DFT results

Compound; Symmetry; Case; Method; Remark; Result
Al2SeS; -; neutral Al-on-Se antisite defect (Al_Se) in a sheet, 36-atom cell; rSCAN; -; "net spin magnetisation per cell 1 μ_B; highest spin magnetic moment among all atomic sites 0.057 μ_B"
ThCr2Si2-type LaPd2As2; -; Pd-site Cu (Cu_Pd), 1 in 10; r2SCAN+SOC; -; density of electronic states g(E) within roughly 0.4 eV on either side of the Fermi level 0.316 states/eV per atom
HfTiSi2Ge2; P2; -; MS2; doubtful: it includes the strain energy of another functional's geometry; formation energy -0.5 eV atom⁻¹
FeSbAs; Pmn2_1; -; HSEsol; doubtful: the step to a band edge, which was taken from another method's bands, may not hold here; calculated band gap 0.9 eV